1. Al2GaP3 (space group P3m1, no. 156), temperature: 300: HSE06 lattice thermal conductivity along c at 300 K by the Boltzmann equation in HSE06 38.55 W/(m K)
2. β-sodium vanadium trioxide (space group Pnma, no. 62), temperature: 300: HSE06 lattice thermal conductivity along c at 300 K by the Boltzmann equation in HSE06 0.79 W/(m K)
3. wurtz-stannite CZSiS, temperature: 300: HSE06 lattice thermal conductivity along c at 300 K by the Boltzmann equation in HSE06 6.92 W/(m K)
4. PbFCl-type barium fluoride iodide, temperature: 300: HSE06 lattice thermal conductivity along c at 300 K by the Boltzmann equation in HSE06 0.77 W/(m K)
5. chalcopyrite AgGaSe2 (space group I-42d), temperature: 300: HSE06 lattice thermal conductivity along c at 300 K by the Boltzmann equation in HSE06 1.16 W/(m K); vs lab value: thermal conductivity = 1 W/(m K) (single crystal, along c)
6. ScAlO3 perovskite (space group Pnma), temperature: 300: HSE06 lattice thermal conductivity along c at 300 K by the Boltzmann equation in HSE06 11.67 W/(m K)
7. MgNd2NiO6 (space group P21/c, no. 14), temperature: 300: HSE06 lattice thermal conductivity along c at 300 K by the Boltzmann equation in HSE06 5.38 W/(m K)
8. BaHfO9Si3 (space group P-6c2, no. 188), temperature: 300: HSE06 lattice thermal conductivity along c at 300 K by the Boltzmann equation in HSE06 3.52 W/(m K)
9. Cd2SeS (space group R3m), temperature: 300: HSE06 lattice thermal conductivity along c at 300 K by the Boltzmann equation in HSE06 10.17 W/(m K)
10. BaO6W2 (space group C2/m, no. 12), temperature: 300: HSE06 lattice thermal conductivity along c at 300 K by the Boltzmann equation in HSE06 2.90 W/(m K)
11. M-yttrium orthotantalate, temperature: 300: HSE06 lattice thermal conductivity along c at 300 K by the Boltzmann equation in HSE06 6.28 W/(m K)
12. Cu2GeS3TeZn (space group Cm, no. 8), temperature: 300: HSE06 lattice thermal conductivity along c at 300 K by the Boltzmann equation in HSE06 5.86 W/(m K)
13. ordered MgTe0.75Se0.25 (space group Pmm2, no. 25), temperature: 300: HSE06 lattice thermal conductivity along c at 300 K by the Boltzmann equation in HSE06 10.46 W/(m K)
14. CuPtS3Sb (space group P212121, no. 19), temperature: 300: HSE06 lattice thermal conductivity along c at 300 K by the Boltzmann equation in HSE06 2.84 W/(m K)
15. InO6Y3 (space group Cmc21, no. 36), temperature: 300: HSE06 lattice thermal conductivity along c at 300 K by the Boltzmann equation in HSE06 4.89 W/(m K)
16. lead aluminate (space group Ama2, no. 40), temperature: 300: HSE06 lattice thermal conductivity along c at 300 K by the Boltzmann equation in HSE06 1.90 W/(m K)
17. In3AsP2 (space group Imm2), temperature: 300: HSE06 lattice thermal conductivity along c at 300 K by the Boltzmann equation in HSE06 45.91 W/(m K)
18. Sc2GeTe4 (space group C2/m), temperature: 300: HSE06 lattice thermal conductivity along c at 300 K by the Boltzmann equation in HSE06 0.99 W/(m K)
19. Ho2Se2Te (space group Fddd, no. 70), temperature: 300: HSE06 lattice thermal conductivity along c at 300 K by the Boltzmann equation in HSE06 2.19 W/(m K)
20. CdZn4S5 (space group I-4), temperature: 300: HSE06 lattice thermal conductivity along c at 300 K by the Boltzmann equation in HSE06 14.83 W/(m K)
21. α-lithium iodate, temperature: 300: HSE06 lattice thermal conductivity along c at 300 K by the Boltzmann equation in HSE06 1.81 W/(m K); vs lab value: thermal conductivity = 0.65 W/(m K) (α, single crystal, along c)
22. chalcopyrite CdGeP2 (space group I-42d), temperature: 300: HSE06 lattice thermal conductivity along c at 300 K by the Boltzmann equation in HSE06 15.55 W/(m K); vs lab value: thermal conductivity = 11 W/(m K) (polycrystal, 298.2 K, n-type, stoichiometric)
23. GaHgSbTe (space group R3m, no. 160), temperature: 300: HSE06 lattice thermal conductivity along c at 300 K by the Boltzmann equation in HSE06 1.95 W/(m K)
24. CuLi2Sb (space group F-43m, no. 216), temperature: 300: HSE06 lattice thermal conductivity along c at 300 K by the Boltzmann equation in HSE06 3.56 W/(m K)
25. Mo2RuSe4 (space group P-1, no. 2), temperature: 300: HSE06 lattice thermal conductivity along c at 300 K by the Boltzmann equation in HSE06 9.11 W/(m K)
26. ordered Mg0.5Hg0.5Te (space group R3m, no. 160), temperature: 300: HSE06 lattice thermal conductivity along c at 300 K by the Boltzmann equation in HSE06 1.99 W/(m K)
27. Sr2MgWO6 (space group I4/m), temperature: 300: HSE06 lattice thermal conductivity along c at 300 K by the Boltzmann equation in HSE06 2.52 W/(m K)
28. tetragonal ZrOS (space group P4/nmm), temperature: 300: HSE06 lattice thermal conductivity along c at 300 K by the Boltzmann equation in HSE06 11.31 W/(m K)
29. ZnAl2GeN4 (space group I-42m), temperature: 300: HSE06 lattice thermal conductivity along c at 300 K by the Boltzmann equation in HSE06 75.38 W/(m K)
30. Cu3Se2TaTe2 (space group Cmm2, no. 35), temperature: 300: HSE06 lattice thermal conductivity along c at 300 K by the Boltzmann equation in HSE06 3.35 W/(m K)
31. AlVO4 (space group P-1), temperature: 300: HSE06 lattice thermal conductivity along c at 300 K by the Boltzmann equation in HSE06 7.44 W/(m K)
32. baddeleyite-type niobium(V) oxynitride, temperature: 300: HSE06 lattice thermal conductivity along c at 300 K by the Boltzmann equation in HSE06 20.24 W/(m K)